Computed values

Within r2SCAN, interstitial Mn diffusion in zinc-blende ZnTe (2+ charge state, unpaired electrons: 5) (remark: this method missed its lab check) is found to have a three-dimensional diffusion barrier of 0.50 eV.
Within r2SCAN+rVV10, the (1 1 0) facet of Ag1 Ga1 Se1 Te1 in I2$_1$2$_1$2$_1$ (terminated by AgGaTe$_2$ over Se, from the bulk band edges) is found to have an E$_{vac}$ − E$_{VBM}$ of 5.4 eV.